Computed values

* SrLaAgSTe₂ [Cmcm, #63], (010) surface, film thickness 21.6 Å: DFT (PBEsol) E_surf 0.6 J/m2
* NbMoSi [Pnma, #62], (001) surface, film thickness 8.0 Å: vdW-DF-cx (remark: doubtful: it includes the strain energy of another functional's geometry) E_surf 2.8 J/m2
* Mg₃Si₂ [P4₃2₁2, #96], (100) surface, film thickness 10.4 Å: r2SCAN meta-GGA E_surf 0.7 J/m2
* HfNbMn2 [P4/mmm], (110) surface, 4.3 Å film: PBEsol+SOC E_surf 2.4 J/m2
* Pd₄Au₃Al [I4/mmm, #139], (100) surface, film thickness 6.1 Å: EAM (force field) E_surf 1.3 J/m2
* TaRh₂ [Cmmm, #65], (100) surface, film thickness 3.9 Å: BEEF-vdW (remark: doubtful: it includes the strain energy of another functional's geometry) E_surf 2.5 J/m2
* WNi₂Cu [P4/mmm, #123], (110) surface, film thickness 7.5 Å: SevenNet-l3i5 (machine-learned potential) E_surf 2.3 J/m2
* Sc₂BiO₂ [I4/mmm, #139], (101) surface, film thickness 7.0 Å: WC E_surf 1.1 J/m2
* PtAg [R-3m], (10-11) surface, 4.8 Å film: EAM (force field) E_surf 1.6 J/m2
* ordered PbS₀.₈Te₀.₂ [Immm, #71], (010) surface, film thickness 12.1 Å: r2SCAN meta-GGA E_surf 0.1 J/m2
* Zr₂Rh₂Ag [P4/mbm, #127], (100) surface, film thickness 7.5 Å: r²SCAN+SOC E_surf 2.0 J/m2
* NbRuCu [I4mm, #107], (110) surface, film thickness 4.6 Å: r2SCAN meta-GGA E_surf 2.1 J/m2
* Ti6C5 [C2/m], (110) surface, 4.4 Å film: vdW-DF3-opt1 (remark: doubtful: it includes the strain energy of another functional's geometry) E_surf 3.1 J/m2
* Sc₂PtPd [Fm-3m, #225], (110) surface, film thickness 6.9 Å: MS-PBEl (remark: doubtful: it includes the strain energy of another functional's geometry) E_surf 1.3 J/m2
* Rb2NaRhCl6 [P-3m1], (10-10) surface, 12.0 Å film: DFT-LDA (remark: doubtful: it includes the strain energy of another functional's geometry) E_surf 0.1 J/m2
* Ga₃PAs₂ [C2, #5], (100) surface, film thickness 5.9 Å: DFT (PBEsol) E_surf 0.8 J/m2
* Ti₂RuCoSi₂ [Pmn2₁, #31], (100) surface, film thickness 3.8 Å: DFT (PBEsol) E_surf 2.5 J/m2
* Ag₃In [I4/mmm, #139], (100) surface, film thickness 4.2 Å: r2SCAN meta-GGA E_surf 0.9 J/m2
* Mg₅LaY₂ [I4/mmm, #139], (100) surface, film thickness 7.9 Å: HSE06 hybrid DFT (remark: doubtful: it includes the strain energy of another functional's geometry) E_surf 1.0 J/m2
* Ag₂Zn₃Ga₂ [C2/m, #12], (001) surface, film thickness 6.5 Å: DFT (PBEsol) E_surf 0.8 J/m2
* RbKS [Pnma, #62], (110) surface, film thickness 10.6 Å: PET-MAD-S 1.6 (machine-learned potential) E_surf 0.4 J/m2
* Ti2MoGe2Si4 [C222], (001) surface, 6.5 Å film: HSE06 hybrid DFT (remark: doubtful: it includes the strain energy of another functional's geometry) E_surf 2.2 J/m2
* CaPd₂GaGe [P4/nmm, #129], (100) surface, film thickness 6.2 Å: r2SCAN meta-GGA E_surf 1.1 J/m2
* La₂BiTe [I4₁/amd, #141], (001) surface, film thickness 9.7 Å: WC (remark: doubtful: it includes the strain energy of another functional's geometry) E_surf 0.5 J/m2